GaP (F-43m), lattice Ga atom given an initial recoil energy, single 14.3 eV recoil event, 4 P nearest neighbours, 144-atom supercell at 0 K, initial velocity ~3° from [111] and 3° from the vector to one of those neighbours, aimed to miss the P atom 2.4 Å ahead by 0.1 Å | r²SCAN molecular dynamics | displacement of the primary knock-on atom from its lattice site at 58.6 fs: 1.48 Å | displacement of the primary knock-on atom from its lattice site at 86.92 fs: 1.70 Å | displacement of the primary knock-on atom from its lattice site at 131.08 fs: 1.96 Å | displacement of the primary knock-on atom from its lattice site at 193.7 fs: 1.96 Å | displacement of the primary knock-on atom from its lattice site at 292.82 fs: 1.02 Å | displacement of the primary knock-on atom from its lattice site at 433.69 fs: 0.33 Å
InGaAs2, recoiling Ga atom, CuAu-ordered zinc blende structure, bonded to 4 As, 144-atom cell at 0 K, kicked along [0.32 -1 -0.62], 23° from pointing at a bonded neighbour, on a line that passes 1.0 Å from the As atom 2.3 Å ahead, one trajectory after a recoil of 24.8 eV | r²SCAN molecular dynamics | displacement of the primary knock-on atom from its lattice site at 58.37 fs: 2.87 Å | displacement of the primary knock-on atom from its lattice site at 87.13 fs: 3.17 Å | displacement of the primary knock-on atom from its lattice site at 128.64 fs: 3.21 Å | displacement of the primary knock-on atom from its lattice site at 194.22 fs: 3.69 Å | displacement of the primary knock-on atom from its lattice site at 296.24 fs: 3.65 Å | displacement of the primary knock-on atom from its lattice site at 436.59 fs: 2.80 Å
WS2, lattice S atom given an initial recoil energy, 2H polytype, bonded to 3 W, 150-atom supercell at 0 K, r2SCAN+rVV10 lattice, recoil along [-1 0.24 0.76 0.03], 38° off a bond direction, passing 0.9 Å from the S atom 3.0 Å ahead, single trajectory at 20.6 eV recoil | r²SCAN molecular dynamics | displacement of the primary knock-on atom from its lattice site at 39.47 fs: 2.83 Å | displacement of the primary knock-on atom from its lattice site at 61.55 fs: 3.74 Å | displacement of the primary knock-on atom from its lattice site at 90.28 fs: 4.23 Å | displacement of the primary knock-on atom from its lattice site at 133.09 fs: 4.73 Å | displacement of the primary knock-on atom from its lattice site at 199.65 fs: 4.57 Å | displacement of the primary knock-on atom from its lattice site at 295.62 fs: 4.79 Å